At the r²SCAN+rVV10 level, a surface Ga atom (bonded to 4 O, and to N of the adsorbate; 1.8 Å below the adsorbate-free surface's top heavy atom) beside intact adsorbed Ti(NMe2)4 on bare a-InGaZnO4 (surface coverage 0.86 nm⁻²) (remark: one small patch, and a learned potential made the glass; at best metastable, as a reacted form is lower) shows a distance from Ga to its nearest bonded O neighbour of 1.86 Å, a longest Ga–O bond of 2.09 Å and a Ga–N(ads) bond length of 1.97 Å.